Calculated properties

ordered SrHf0.5Ti0.5O3 (I4/m, #87) by GGA-PBEsol (remark: doubtful: the cell and its end members may not have kept one structure) → ΔH_mix relative to SrTiO3 (I4/mcm) and SrHfO3 (I4/mcm) 8.778 meV/atom
CaRa2SeO6 (Fm-3m, #225), (110) face, film 5.9 angstroms in thickness by HSE06 hybrid DFT → ionization potential (IP) 5.50 eV
Zn2HfSc, (110) slab, thickness ≈ 9 Å, Zr substituted for the outermost Hf by BEEF-vdW → work function Φ 4.05 eV
YCaO2Cl (C2/m, #12) by HISS → calculated band-gap energy 6.29 eV